First-principles data

[HSE06 on r²SCAN+rVV10 geometries] Si-doped, O-deficient polar orthorhombic Pca2_1 Hf₀.₅Zr₀.₅O₂ with Si on 3.12% of cation sites and uncompensated vacancies on 1.56% of O sites, stress-free, one quasi-random Zr16Hf15SiO63 cell, lowest unconstrained path found for polarization reversal in 32 formula units (remark: the saddle is unconfirmed): calculated band-gap energy (at the transition state) = 3.27 eV